Simulation summary

According to GGA-PBEsol, triclinic Na3LiInVO6 [P1] (remark: doubtful: the cell and its end members may not have kept one structure) has a formation energy referenced to the Cm phases of Li4InVO6 and Na4InVO6 of 28.38 meV atom⁻¹.